Computed values

a freestanding HfO₂ membrane with (110) faces and 8 cation layers, derived from the cubic Fm-3m polymorph (no adsorbates) was studied in one-shot HSE06 on r²SCAN+rVV10 orbitals and geometries (remark: not checked against measurements; the film left that phase as it relaxed, and what it became depends on the search), where its surface excess energy per unit area relative to the parent crystal, averaged over both sides equals 1.191 J/m^2 and its relative energy ΔE referenced to monoclinic P21/c bulk equals 572.0 meV per cation. Within r²SCAN-D4//ωB97X-D3(BJ), gaseous NiOF (name: fluorooxonickel) (remark: not checked against measurements; the double hybrid and the other functionals disagree) is found to have an IP_vert of 11.76 eV. gaseous Sb(SiMe3)2⁺ (singlet, cation of: bis(trimethylsilyl)antimony) was studied in r²SCAN-D4//ωB97X-D3(BJ) (remark: a ground state's spin is unsure), where its E(triplet) − E(singlet) equals -0.10 eV. Within harmonic transition-state theory on rev-vdW-DF2, the reaction of surface-bound N2H4 with one oxygen adatom that leaves NH2NH and OH adsorbed on the Mo/N-terminated (001) face of beta-phase Mo2N (remark: this method missed its lab check on barriers) is found to have a log10 of the reverse rate constant in s⁻¹ at 300 °C, per site at unit coverages of 10.4. Within PBEsol on r²SCAN+rVV10 geometries, perovskite SrTiO3 with 2 Ga for Ti and 1 O vacancy in 4 formula units (lowest arrangement found, stress-free, space group Amm2, pseudocubic axes a ≤ b ≤ c) (remark: not checked against measurements) is found to have an average strontium Born charge along a of 2.47 e, a ⟨Z*bb⟩ of Sr of 2.45 e, a Born effective charge along c averaged over all Sr ions of 2.61 e, an average gallium Born charge along a of 4.11 e, a ⟨Z*bb⟩ of Ga of 3.31 e and a Born effective charge along c averaged over all Ga ions of 3.50 e. Within PBE0-D3(BJ)/SMD//B3LYP-D4, the aqueous cleavage of the Si-O bond of Si(OSiH3)2(CH3)-OSiH3 (a cluster model of a low-k organosilicate) by HF with acetic acid (1 M pre-complexed etchant, +3 explicit H2O, associative route) (remark: this method missed its lab check; the change with temperature is unreliable) is found to have a common logarithm of the transition-state theory (TST) rate per bond per second with 1 molar pre-associated etchant at 80 °C of -0.2. the decomposition of adsorbed Si₂H₆ to adsorbed SiH₃SiH₂ and adsorbed H on silicon-terminated HfSi(210) (indexed with b < c < a) was studied in optB88-vdW//rev-vdW-DF2 (remark: not checked against measurements), where its ΔEr (each adsorbed species calculated separately) equals -0.40 eV. Within detailed balance with unit sticking on RPBE//rev-vdW-DF2, the IrF₅/Ir(111) adsorption system (remark: the same calculation in rev-vdW-DF2 missed its lab check on binding energies) is found to have a log10 of the desorption rate constant in s⁻¹ at 200 °C of -3.7, a log10 of the desorption rate constant in s⁻¹ at 300 °C of 0.1 and a log10 of the desorption rate constant in s⁻¹ at 400 °C of 2.8. the reaction MoF* → Mo* + F* on Mo(110) precovered with 10.7 F per nm² (supercell area of 1.12 nm²) was studied in optB88-vdW//rev-vdW-DF2 (remark: the same calculation in rev-vdW-DF2 missed its lab check on clean surfaces' barriers; the layer rearranges into a higher form than its reference, and a lower one may exist; the layer has a lower arrangement that the search missed; the saddle has no imaginary mode on a rigid slab), where its barrier height from the adsorbed reactant to the transition state equals 0.44 eV and its Ea,rev (from separately adsorbed products) equals 0.31 eV. An N atom (in C8H24N4Ta; bonded to 2 C and Ta, and to Ru of the surface; N-C 1.46 Å, N-Ta 2.32 Å, N-surface Ru 2.15 Å) of reacted Ta(NMe2)5 (split into C8H24N4Ta (on Ru) and C2H6N (on Ru)) on bare Ru(0001) (coverage 0.99 per nm²) was studied in PBEsol ΔSCF on r²SCAN+rVV10 geometries (remark: its lab check passed, but had no case like this; other products may be lower), where its nitrogen 1s electron binding energy below the Fermi level after calibration against a single experimental peak equals 398.68 eV. Within r²SCAN, one N atom replacing one O atom in a-InGaZnO₄ cooled at a rate of 3 K ps⁻¹ (q = 0, N bound to Ga (1.93 Å), Ga (1.95 Å) and Ga (2.00 Å)) (remark: a learned potential made the glass) is found to have an atoms-in-molecules (AIM) charge on that nitrogen atom of -1.18 e. Si₂H₆ adsorbed on TiN(111) terminated by a complete O layer on the sites of the next N layer (coverage 1.08 per nm², reacted: split into 2 × SiH3 (on O), 1 Si-Si bond opened) was studied in rev-vdW-DF2 (remark: not checked against measurements; an idealized termination; other products may be lower), where its E_ads for reactive adsorption from the gas phase (negative if exothermic) equals -1.69 eV. The reaction AsH2C(CH3)3(g) → AsHC(CH3)3* + H* (dissociative adsorption) at neighbouring atoms of two dimers in one row (bare Ge and bare Ge) on clean Ge(001)-2×1 (2.56 nm² cell) was studied in rev-vdW-DF2//r²SCAN+rVV10 (remark: r2SCAN+rVV10 missed its lab check on barriers), where its forward reaction barrier from the adsorbed state equals 0.60 eV, its transition state energy with respect to the isolated reactants equals -0.42 eV and its reverse activation energy equals 0.83 eV. Within transition-state theory on rev-vdW-DF2//r²SCAN+rVV10 (no better than guessing on published processes), the initial uptake of tetraisopropoxohafnium after the inhibitor acetic acid (100 Pa; a full layer wherever it stays) on clean W(110) vs. amorphous SiO₂ with 4.1 OH/nm² (precursor partial pressure 10 Pa) (remark: this method missed its lab check on sticking probabilities; first steps on ideal surfaces, not a film's selectivity; one patch of a glass that a learned potential made; the slab has a lower form; this approach missed its lab check on selectivity; uptake on SiO2 is rough; uptake on W(110) is rough) is found to have a log10 of the uptake rate ratio of W(110) to SiO₂ at 150 °C of -49.6. Within ωB97M-V//ωB97X-D3(BJ), the gas-phase dissociative electron attachment e⁻ + GeMeBr → GeMe + Br⁻ (remark: not checked against measurements) is found to have a minimum energy thermochemically required for the reaction at 0 K of 0.27 eV. Within optB88-vdW//rev-vdW-DF2, N₂ adsorbed on Si-terminated IrSi(011) (axes b < a < c) (remark: the same calculation in rev-vdW-DF2 missed its lab check on binding energies) is found to have a free energy of adsorption with harmonic vibrational contributions at 200 °C and 10 Pa of 0.72 eV, a free energy of adsorption with harmonic vibrational contributions at 300 °C and 10 Pa of 0.89 eV and a free energy of adsorption with harmonic vibrational contributions at 400 °C and 10 Pa of 1.06 eV. Pd6/Cu(111) (putative global minimum, unreacted with the surface) was studied in r²SCAN+rVV10 (remark: this method missed its lab check; a larger cell may hold a lower, longer shape; this method wrongly makes the bulk metal magnetic), where its excess energy per atom relative to the bulk metal equals 0.40 eV. HF-mediated Si–N bond cleavage in the SiH(OH)₂-NHSiH₃ cluster model of SiN_x in water (associative pathway, 3 additional explicit waters, etchant concentration 1 mol/L) was studied in ωB97M-V/C-PCM//B3LYP-D4 (remark: this method missed its lab check; ωB97M-V's Si-N barriers are far below those from measured etch rates), where its Gibbs free energy barrier at 25 °C (largest rise from the reactants or any preceding minimum) equals 53.8 kJ/mol and its log₁₀(k_TST/s⁻¹) per bond (25 °C, [etchant] = 1 M) equals 3.4. The initial uptake of GeH4 with no inhibitor on Si0.5Ge0.5(100)-(2×1), with one H on each dimer atom versus amorphous SiO2 with 4.1 OH per nm² (precursor partial pressure 10 Pa) was studied in transition-state theory on rev-vdW-DF2//r²SCAN+rVV10 (no better than guessing on published processes) (remark: this method missed its lab check on sticking probabilities; first steps on ideal surfaces, not a film's selectivity; one patch of a glass that a learned potential made; the reference surface relaxed to a lower form; the slab has a lower form; this approach missed its lab check on selectivity), where its log10 of the uptake rate on H-terminated SiGe over that on SiO2 (400 °C) equals -1.2, its log10 of the uptake rate on H-terminated SiGe over that on SiO2 (500 °C) equals -0.9 and its log10 of the uptake rate on H-terminated SiGe over that on SiO2 (600 °C) equals -0.6. polar orthorhombic (Pca21) HfO2 with C on 3.12% of the cation sites (stress-free, one quasi-random Hf31CO64 cell, single domain, axis 1 the long one and 3 along the polarization as counted from fluorite) was studied in r²SCAN+rVV10 (remark: not checked against measurements), where its elastic stiffness C11 equals 389 GPa, its elastic stiffness C22 equals 396 GPa, its elastic stiffness C33 equals 399 GPa, its elastic stiffness C23 equals 131 GPa, its elastic stiffness C13 equals 118 GPa and its elastic stiffness C12 equals 147 GPa. the gas-phase reaction SnH2 → Sn + H2 was studied in CCSD(T)//PBE0-D3(BJ) (remark: not checked against measurements; spin-orbit coupling is treated only roughly), where its enthalpy of reaction at 298 K equals 53.5 kJ/mol. polar o-phase (Pca21) Hf₀.₅Zr₀.₅O₂ containing uncompensated O vacancies at a site concentration of 1.56% ((001) thin film under +2% epitaxial strain, equal biaxial, one Hf₁₆Zr₁₆O₆₃ SQS supercell, single-domain, Cartesian 1 along the longest lattice vector of the polar cell, 3 along +P with fluorite as the zero of polarization) was studied in DFT-LDA (remark: not checked against measurements), where its elastic stiffness C44 equals 87 GPa, its elastic stiffness C55 equals 86 GPa and its elastic stiffness C66 equals 119 GPa. Within HSE, substitutional B on the Al site (B(Al)) in w-AlN (charge +1, spin 1/2, about Cs symmetry, nucleus: Al with 4 N at 1.86 to 1.88 Å, 1.88 Å from the atom with the most spin, mean of 2 alike) (remark: the isotropic part lacks core polarization) is found to have a ²⁷Al isotropic hyperfine coupling constant of -28.1 MHz and an axial part b of the aluminum-27 hyperfine interaction (A∥ = A_iso + 2b) of 1.23 MHz. gaseous [MgF2]2 was studied in PBE0-D3(BJ), where its shortest center-to-ligand Mg-F distance equals 1.749 Å, its upper end of the range of central Mg to ligand F distances equals 1.897 Å, its intrinsic atomic orbital (IAO) charge of the central Mg atom equals 1.76 e, its Bader charge of the central Mg atom equals 1.79 e and its interatomic distance between the two central atoms equals 2.859 Å.